[r2SCAN+rVV10 on r2SCAN geometries] OH/H-terminated Si(100)-(2×1) (one of each per dimer, all OH on the same side of the row) after replacement of 2.5 OH per nm² by Cl, recoil ejection of Cl from the surface, 1.18 nm² slab at 0 K, Cl launched along the outward normal from 0.16 Å below the top atom, 1 bond to substrate Si (remark: the same calculation in r2SCAN missed its lab check on differences between elements' cohesive energies): neutral Cl removal energy at frozen geometry = 4.22 eV